Simulation summary

OH adsorbed on TiN(111) terminated by a complete O layer on the sites of the next N layer, intact molecule, surface coverage 1.08 nm^-2 by rev-vdW-DF2 (remark: an idealized termination; a bond of the surface opens) -> shortest bond from adsorbate O to surface Ti 1.79 angstrom